DFT results

V_O + H near the interface of m-HfO₂(001) on amorphous SiO₂, 5.9 Å into the monoclinic HfO2 from interface 1 / TASK (remark: one site in one model; includes a wider rearrangement of the stack; its depth differs with its charge; the same calculation in HSE06 missed its lab check) / CTL (+1/-1) relative to the m-HfO₂ VBM 4.86 eV